First-principles data

Within DFT-PBEsol, a Si interstitial in BN (space group F-43m) (charge state q = 0) (remark: from a small supercell, whose images affect the defect strongly) is found to have a shortest Si–N distance around Si (×2) of 1.72 Å, a Si–N bond-stretching force constant (2 nearest N neighbours) of 19.8 eV/Å², a separation between silicon and its 3rd closest neighbouring nitrogen atom of 1.77 Å, a Si–N bond-stretching force constant k (3rd closest N atom) of 15.6 eV/Å², an interatomic distance r(Si–N) to the 4th closest N atom of 1.87 Å and a Si–N stretching force constant for the 4th nearest N atom of 5.8 eV/Å².